Simulation summary

Au migration in bulk fcc Ir | r²SCAN (remark: this method missed its lab check) | migration barrier of the pair of substitutional Au and a vacancy on Ir sites 2.63 eV